Simulation summary

formula & space group & theory & average volume per atom [Å³ per atom] \\
\hline
GeSb$_{2}$Te & R3m & r2SCAN+rVV10 & 30 \\